formula; space group; case; method; result
Sc2Ti2O7; #12; +1.5% (010) biaxial strain, out-of-plane dimension fixed; DFT-r2SCAN; "mean distance to the closest neighbouring atom 1.891 Å; minimum first-shell coordination distance d_min of Sc 2.077 Å; maximum first-shell Sc–neighbour separation r_max 2.201 Å"
TiB2; #191; cell parameters taken from HfB2; DFT-PBEsol; "mean distance to the closest neighbouring atom 2.039 Å; average Ti-site bond length (12 nearest neighbors) 2.502 Å"